When Al1 Ga1 (space group R-3m, No. 166) is calculated with r2SCAN+rVV10, the density of states N(E) averaged over approximately EF ± 0.2 eV is 0.398 states/eV per atom.